Computed values

## the reaction WF* → W* + F* on W(110)
rev-vdW-DF2 results
W–F distance in the transition state, breaking bond: 3.23 angstrom
imaginary frequency of the transition state (magnitude, rigid slab): 19 cm^-1
q$_{ads}$(TS), net Bader charge: -0.79 e
ZPE correction to the forward barrier: -0.02 eV